Zr4N3S [P63/mmc] | r²SCAN | per-atom electron population of the occupied Zr(4d) states: 2.6 | DOS-weighted average of E − E_F over occupied Zr 4d states: -4.03 eV | per-atom electron population of the occupied N(2p) states: 4.1 | DOS-weighted average of E − E_F over occupied N 2p states: -5.48 eV | per-atom electron population of the occupied S(3p) states: 4.6 | DOS-weighted average of E − E_F over occupied S 3p states: -5.65 eV